formula & space group & theory & hole eff. mass (directional harmonic avg.) [m₀] \\
\hline
trigonal CdGa$_2$SnO$_6$ & #164 & TASK & 1.583 \\